Calculated properties

transition-state theory with Eckart tunneling on r²SCAN-D4//ωB97X-D3(BJ) run on gas-phase ligand exchange Ru(C2H5)Cp(CO)2 + SiH2Cl2 → RuCpCl(CO)2 + SiH2ClCH2CH3 (remark: not checked against measurements; part of the path wasn't followed, so the barrier may be higher) finished: log10 of the rate constant in cm³ molecule⁻¹ s⁻¹ (100 °C, high-pressure limit) = -34.3, log10 of the rate constant in cm³ molecule⁻¹ s⁻¹ (200 °C, high-pressure limit) = -30.3, log10 of the rate constant in cm³ molecule⁻¹ s⁻¹ (300 °C, high-pressure limit) = -27.6, log10 of the rate constant in cm³ molecule⁻¹ s⁻¹ (400 °C, high-pressure limit) = -25.8
transition-state theory with Eckart tunneling on CCSD(T)//ωB97X-D3(BJ) run on the gas-phase silylation Ni(CH2CHCH2)2 + SiH4 → Ni(CH2CHCH2)(SiH3) + CH3CHCH2 (remark: not checked against measurements; a large T1 diagnostic; its basis overbinds saddles with such heavy atoms, so the barrier is probably too low) finished: log10 of the rate constant in cm³ molecule⁻¹ s⁻¹ (100 °C, high-pressure limit) = -23.0, log10 of the rate constant in cm³ molecule⁻¹ s⁻¹ (200 °C, high-pressure limit) = -19.7, log10 of the rate constant in cm³ molecule⁻¹ s⁻¹ (300 °C, high-pressure limit) = -18.2, log10 of the rate constant in cm³ molecule⁻¹ s⁻¹ (400 °C, high-pressure limit) = -17.3
transition-state theory with Eckart tunneling on PW6B95-D3(BJ)//ωB97X-D3(BJ) run on gas-phase silylation Ru(dmpd)2 + SiH4 → Ru(SiH3)(dmpd) + Hdmpd, Hdmpd: 2,4-dimethyl-1,3-pentadiene, dmpd: 2,4-dimethylpentadienyl (remark: not checked against measurements; in ωB97M-V at 300 °C it's limited by the products' separation, so only an upper bound; part of the path wasn't followed, so the barrier may be higher) finished: log10 of the rate constant in cm³ molecule⁻¹ s⁻¹ (100 °C, high-pressure limit) = -30.4, log10 of the rate constant in cm³ molecule⁻¹ s⁻¹ (200 °C, high-pressure limit) = -24.8, log10 of the rate constant in cm³ molecule⁻¹ s⁻¹ (300 °C, high-pressure limit) = -21.3, log10 of the rate constant in cm³ molecule⁻¹ s⁻¹ (400 °C, high-pressure limit) = -19.1
transition-state theory with Eckart tunneling on PBE0-D3(BJ)//ωB97X-D3(BJ) run on homogeneous gas reaction MoO₂Cl₂ + SiF₂ → MoO₂(SiClF₂)Cl (bond insertion) (remark: the same calculation in ωB97M-V missed its lab check on rates; a lower saddle may exist; may be far slower at low pressure) finished: log10 of the rate constant in cm³ molecule⁻¹ s⁻¹ (100 °C, high-pressure limit) = -14.1, log10 of the rate constant in cm³ molecule⁻¹ s⁻¹ (200 °C, high-pressure limit) = -14.2, log10 of the rate constant in cm³ molecule⁻¹ s⁻¹ (300 °C, high-pressure limit) = -14.3, log10 of the rate constant in cm³ molecule⁻¹ s⁻¹ (400 °C, high-pressure limit) = -14.3
transition-state theory with Eckart tunneling on ωB97M-V//ωB97X-D3(BJ) run on the gas-phase protolysis Al(CH3)2Cl + CH3OH → Al(CH3O)(CH3)Cl + CH4 (remark: this method missed its lab check on rates; overstated, as the saddle lies below the reactants) finished: log10 of the rate constant in cm³ molecule⁻¹ s⁻¹ (100 °C, high-pressure limit) = -12.0, log10 of the rate constant in cm³ molecule⁻¹ s⁻¹ (200 °C, high-pressure limit) = -12.5, log10 of the rate constant in cm³ molecule⁻¹ s⁻¹ (300 °C, high-pressure limit) = -12.8, log10 of the rate constant in cm³ molecule⁻¹ s⁻¹ (400 °C, high-pressure limit) = -12.9
transition-state theory with Eckart tunneling on PBE0-D3(BJ)//ωB97X-D3(BJ) run on ligand redistribution BCl₃(g) + SiH₂I₂(g) → BCl₂I(g) + SiH₂ClI(g) (remark: not checked against measurements) finished: log10 of the rate constant in cm³ molecule⁻¹ s⁻¹ (100 °C, high-pressure limit) = -30.5, log10 of the rate constant in cm³ molecule⁻¹ s⁻¹ (200 °C, high-pressure limit) = -27.2, log10 of the rate constant in cm³ molecule⁻¹ s⁻¹ (300 °C, high-pressure limit) = -25.0, log10 of the rate constant in cm³ molecule⁻¹ s⁻¹ (400 °C, high-pressure limit) = -23.4
transition-state theory with Eckart tunneling on PW6B95-D3(BJ)//ωB97X-D3(BJ) run on WF₅ + HF abstraction channel of the gas-phase H + WF₆ reaction (remark: not checked against measurements; strong spin-orbit coupling is left out) finished: log10 of the rate constant in cm³ molecule⁻¹ s⁻¹ (100 °C, high-pressure limit) = -15.9, log10 of the rate constant in cm³ molecule⁻¹ s⁻¹ (200 °C, high-pressure limit) = -14.8, log10 of the rate constant in cm³ molecule⁻¹ s⁻¹ (300 °C, high-pressure limit) = -14.0, log10 of the rate constant in cm³ molecule⁻¹ s⁻¹ (400 °C, high-pressure limit) = -13.4
transition-state theory with Eckart tunneling on ωB97M-V//ωB97X-D3(BJ) run on gas-phase abstraction Rh(Me-amd)(CO)2 + OH → Rh(CH3NC(CH2)NCH3)(CO)2 + H2O, Me-amd: N,N'-dimethylacetamidinate (remark: not checked against measurements; overstated, as the saddle lies below the reactants) finished: log10 of the rate constant in cm³ molecule⁻¹ s⁻¹ (100 °C, high-pressure limit) = -11.1, log10 of the rate constant in cm³ molecule⁻¹ s⁻¹ (200 °C, high-pressure limit) = -11.8, log10 of the rate constant in cm³ molecule⁻¹ s⁻¹ (300 °C, high-pressure limit) = -12.3, log10 of the rate constant in cm³ molecule⁻¹ s⁻¹ (400 °C, high-pressure limit) = -12.5
transition-state theory with Eckart tunneling on PW6B95-D3(BJ)//ωB97X-D3(BJ) run on SiF₄ + HCl → SiClF₃ + HF (gas-phase protonolysis) (remark: the same calculation in ωB97M-V missed its lab check on rates) finished: log10 of the rate constant in cm³ molecule⁻¹ s⁻¹ (100 °C, high-pressure limit) = -34.2, log10 of the rate constant in cm³ molecule⁻¹ s⁻¹ (200 °C, high-pressure limit) = -29.6, log10 of the rate constant in cm³ molecule⁻¹ s⁻¹ (300 °C, high-pressure limit) = -26.6, log10 of the rate constant in cm³ molecule⁻¹ s⁻¹ (400 °C, high-pressure limit) = -24.4
transition-state theory with Eckart tunneling on CCSD(T)//ωB97X-D3(BJ) run on gas-phase reaction CH3C(O)OH + cyclo[CH2SiH2CH2SiH2] → CH3SiH2CH2SiH2OC(CH3)O, second reactant: a molecular model of a carbosilane ring of two Si; surface modeled: a low-k organosilicate (remark: not checked against measurements) finished: log10 of the rate constant in cm³ molecule⁻¹ s⁻¹ (100 °C, high-pressure limit) = -29.9, log10 of the rate constant in cm³ molecule⁻¹ s⁻¹ (200 °C, high-pressure limit) = -26.9, log10 of the rate constant in cm³ molecule⁻¹ s⁻¹ (300 °C, high-pressure limit) = -24.9, log10 of the rate constant in cm³ molecule⁻¹ s⁻¹ (400 °C, high-pressure limit) = -23.4
transition-state theory with Eckart tunneling on PW6B95-D3(BJ)//ωB97X-D3(BJ) run on the gas-phase oxidative addition MoCp2 + H2 → MoH2Cp2 (remark: the same calculation in ωB97M-V missed its lab check on rates; needs a change of spin, so may be far slower; may be far slower at low pressure; a path in another spin may be far faster) finished: log10 of the rate constant in cm³ molecule⁻¹ s⁻¹ (100 °C, triplet path, high-pressure limit) = -23.1, log10 of the rate constant in cm³ molecule⁻¹ s⁻¹ (200 °C, triplet path, high-pressure limit) = -20.5, log10 of the rate constant in cm³ molecule⁻¹ s⁻¹ (300 °C, triplet path, high-pressure limit) = -18.8, log10 of the rate constant in cm³ molecule⁻¹ s⁻¹ (400 °C, triplet path, high-pressure limit) = -17.6
transition-state theory with Eckart tunneling on PBE0-D3(BJ)//ωB97X-D3(BJ) run on gas-phase reaction HfCpCl3 + Si(OCH3)(OSiH3)3 → Hf(CH3O)CpCl2 + SiCl(OSiH3)3, second reactant: a molecular model of a methoxy group; surface modeled: silica (remark: not checked against measurements; another of the model's groups binds in the highest saddle, which may lie too low) finished: log10 of the rate constant in cm³ molecule⁻¹ s⁻¹ (100 °C, high-pressure limit) = -25.9, log10 of the rate constant in cm³ molecule⁻¹ s⁻¹ (200 °C, high-pressure limit) = -24.4, log10 of the rate constant in cm³ molecule⁻¹ s⁻¹ (300 °C, high-pressure limit) = -23.4, log10 of the rate constant in cm³ molecule⁻¹ s⁻¹ (400 °C, high-pressure limit) = -22.6
transition-state theory with Eckart tunneling on r²SCAN-D4//ωB97X-D3(BJ) run on the gas-phase protolysis Al(CH3)3 + H2O2 → Al(CH3)2(OOH) + CH4 (remark: the same calculation in ωB97M-V missed its lab check on rates; overstated, as the saddle lies below the reactants) finished: log10 of the rate constant in cm³ molecule⁻¹ s⁻¹ (100 °C, high-pressure limit) = -10.5, log10 of the rate constant in cm³ molecule⁻¹ s⁻¹ (200 °C, high-pressure limit) = -11.1, log10 of the rate constant in cm³ molecule⁻¹ s⁻¹ (300 °C, high-pressure limit) = -11.5, log10 of the rate constant in cm³ molecule⁻¹ s⁻¹ (400 °C, high-pressure limit) = -11.7
transition-state theory with Eckart tunneling on PBE0-D3(BJ)//ωB97X-D3(BJ) run on vapor-phase oxidative insertion of the acetylacetonate complex Rh(acac) into SiH₂Cl₂ yielding Rh(SiH₂Cl)(acac)Cl, acac: acetylacetonate (remark: the same calculation in ωB97M-V missed its lab check on rates; in ωB97M-V at 300 °C it's limited by collisions, so only an upper bound; a ground state's spin is unsure; needs a change of spin, so may be far slower; overstated, as the saddle lies below the reactants; may be far slower at low pressure) finished: log10 of the rate constant in cm³ molecule⁻¹ s⁻¹ (100 °C, singlet path, high-pressure limit) = -9.6, log10 of the rate constant in cm³ molecule⁻¹ s⁻¹ (200 °C, singlet path, high-pressure limit) = -9.5, log10 of the rate constant in cm³ molecule⁻¹ s⁻¹ (300 °C, singlet path, high-pressure limit) = -9.5, log10 of the rate constant in cm³ molecule⁻¹ s⁻¹ (400 °C, singlet path, high-pressure limit) = -9.4
transition-state theory with Eckart tunneling on PW6B95-D3(BJ)//ωB97X-D3(BJ) run on the gas-phase reaction RuCp2 + SiH(OSiH3)3 → RuHCp + Si(OSiH3)3(cyclo[CHCHCHCHCH]), second reactant: a molecular model of a hydride; surface modeled: silica (remark: not checked against measurements; in ωB97M-V at 300 °C it's limited by the products' separation, so only an upper bound) finished: log10 of the rate constant in cm³ molecule⁻¹ s⁻¹ (100 °C, high-pressure limit) = -54.7, log10 of the rate constant in cm³ molecule⁻¹ s⁻¹ (200 °C, high-pressure limit) = -44.7, log10 of the rate constant in cm³ molecule⁻¹ s⁻¹ (300 °C, high-pressure limit) = -38.1, log10 of the rate constant in cm³ molecule⁻¹ s⁻¹ (400 °C, high-pressure limit) = -33.5
transition-state theory with Eckart tunneling on CCSD(T)//ωB97X-D3(BJ) run on the gas-phase abstraction AlH(CH3)2 + Cl → AlH(CH2)(CH3) + HCl (remark: this method's rates of abstraction were about tenfold off measurements; in ωB97M-V at 300 °C it's limited by collisions, so only an upper bound; overstated, as the saddle lies below the reactants; the pair may be trapped as a complex) finished: log10 of the rate constant in cm³ molecule⁻¹ s⁻¹ (100 °C, high-pressure limit) = -9.3, log10 of the rate constant in cm³ molecule⁻¹ s⁻¹ (200 °C, high-pressure limit) = -9.3, log10 of the rate constant in cm³ molecule⁻¹ s⁻¹ (300 °C, high-pressure limit) = -9.4, log10 of the rate constant in cm³ molecule⁻¹ s⁻¹ (400 °C, high-pressure limit) = -9.5
transition-state theory with Eckart tunneling on CCSD(T)//ωB97X-D3(BJ) run on the gas-phase protolysis SiF4 + CH3OH → SiF3OCH3 + HF (remark: the same calculation in ωB97M-V missed its lab check on rates) finished: log10 of the rate constant in cm³ molecule⁻¹ s⁻¹ (100 °C, high-pressure limit) = -26.1, log10 of the rate constant in cm³ molecule⁻¹ s⁻¹ (200 °C, high-pressure limit) = -23.5, log10 of the rate constant in cm³ molecule⁻¹ s⁻¹ (300 °C, high-pressure limit) = -21.7, log10 of the rate constant in cm³ molecule⁻¹ s⁻¹ (400 °C, high-pressure limit) = -20.5
transition-state theory with Eckart tunneling on PW6B95-D3(BJ)//ωB97X-D3(BJ) run on gas-phase reaction Si(CH3)3(OCH3) + Si(OH)2(OSiH3)2 → Si(CH3)3(OSi(OH)(OSiH3)2) + CH3OH, second reactant: a molecular model of a geminal silanol; surface modeled: silica (remark: not checked against measurements) finished: log10 of the rate constant in cm³ molecule⁻¹ s⁻¹ (100 °C, high-pressure limit) = -30.1, log10 of the rate constant in cm³ molecule⁻¹ s⁻¹ (200 °C, high-pressure limit) = -27.4, log10 of the rate constant in cm³ molecule⁻¹ s⁻¹ (300 °C, high-pressure limit) = -25.6, log10 of the rate constant in cm³ molecule⁻¹ s⁻¹ (400 °C, high-pressure limit) = -24.3
transition-state theory with Eckart tunneling on PBE0-D3(BJ)//ωB97X-D3(BJ) run on gas-phase reaction HfCp2Cl2 + SiH(OSiH3)3 → HfHCp2Cl + SiCl(OSiH3)3, second reactant: a molecular model of a hydride; surface modeled: silica (remark: not checked against measurements; part of the path wasn't followed, so the barrier may be higher) finished: log10 of the rate constant in cm³ molecule⁻¹ s⁻¹ (100 °C, high-pressure limit) = -28.1, log10 of the rate constant in cm³ molecule⁻¹ s⁻¹ (200 °C, high-pressure limit) = -25.7, log10 of the rate constant in cm³ molecule⁻¹ s⁻¹ (300 °C, high-pressure limit) = -24.1, log10 of the rate constant in cm³ molecule⁻¹ s⁻¹ (400 °C, high-pressure limit) = -23.0
transition-state theory with Eckart tunneling on ωB97M-V//ωB97X-D3(BJ) run on vapor-phase conversion of SnCl₄ and SiH₃ into SnCl₃ and SiH₃Cl by an abstraction mechanism (remark: overstated, as the saddle lies below the reactants) finished: log10 of the rate constant in cm³ molecule⁻¹ s⁻¹ (100 °C, high-pressure limit) = -14.1, log10 of the rate constant in cm³ molecule⁻¹ s⁻¹ (200 °C, high-pressure limit) = -13.8, log10 of the rate constant in cm³ molecule⁻¹ s⁻¹ (300 °C, high-pressure limit) = -13.6, log10 of the rate constant in cm³ molecule⁻¹ s⁻¹ (400 °C, high-pressure limit) = -13.5
transition-state theory with Eckart tunneling on r²SCAN-D4//ωB97X-D3(BJ) run on homogeneous gas reaction SiH₄ + GeH₂ → GeH₃SiH₃ (bond insertion) (remark: the same calculation in ωB97M-V missed its lab check on rates; overstated, as the saddle lies below the reactants; may be far slower at low pressure) finished: log10 of the rate constant in cm³ molecule⁻¹ s⁻¹ (100 °C, high-pressure limit) = -9.3, log10 of the rate constant in cm³ molecule⁻¹ s⁻¹ (200 °C, high-pressure limit) = -9.3, log10 of the rate constant in cm³ molecule⁻¹ s⁻¹ (300 °C, high-pressure limit) = -9.3, log10 of the rate constant in cm³ molecule⁻¹ s⁻¹ (400 °C, high-pressure limit) = -9.4
transition-state theory with Eckart tunneling on CCSD(T)//ωB97X-D3(BJ) run on homogeneous gas reaction SiCl(CH₃)₃ + SiH₂ → CH₃Si(CH₃)₂SiH₂Cl (bond insertion) (remark: the same calculation in ωB97M-V missed its lab check on rates; overstated, as the saddle lies below the reactants; may be far slower at low pressure) finished: log10 of the rate constant in cm³ molecule⁻¹ s⁻¹ (100 °C, high-pressure limit) = -14.8, log10 of the rate constant in cm³ molecule⁻¹ s⁻¹ (200 °C, high-pressure limit) = -14.7, log10 of the rate constant in cm³ molecule⁻¹ s⁻¹ (300 °C, high-pressure limit) = -14.5, log10 of the rate constant in cm³ molecule⁻¹ s⁻¹ (400 °C, high-pressure limit) = -14.4
transition-state theory with Eckart tunneling on CCSD(T)//ωB97X-D3(BJ) run on SiH₃Cl + SiH₄ → Si₂H₆ + HCl (silylation, gas phase) (remark: not checked against measurements) finished: log10 of the rate constant in cm³ molecule⁻¹ s⁻¹ (100 °C, high-pressure limit) = -47.7, log10 of the rate constant in cm³ molecule⁻¹ s⁻¹ (200 °C, high-pressure limit) = -40.2, log10 of the rate constant in cm³ molecule⁻¹ s⁻¹ (300 °C, high-pressure limit) = -35.2, log10 of the rate constant in cm³ molecule⁻¹ s⁻¹ (400 °C, high-pressure limit) = -31.7
transition-state theory with Eckart tunneling on r²SCAN-D4//ωB97X-D3(BJ) run on gas-phase ligand exchange SiH3N(CH3)2 + Al(C2H5)3 → SiH3CH2CH3 + Al(N(CH3)2)(C2H5)2 (remark: not checked against measurements; overstated, as the saddle lies below the reactants) finished: log10 of the rate constant in cm³ molecule⁻¹ s⁻¹ (100 °C, high-pressure limit) = -17.3, log10 of the rate constant in cm³ molecule⁻¹ s⁻¹ (200 °C, high-pressure limit) = -17.2, log10 of the rate constant in cm³ molecule⁻¹ s⁻¹ (300 °C, high-pressure limit) = -17.1, log10 of the rate constant in cm³ molecule⁻¹ s⁻¹ (400 °C, high-pressure limit) = -16.9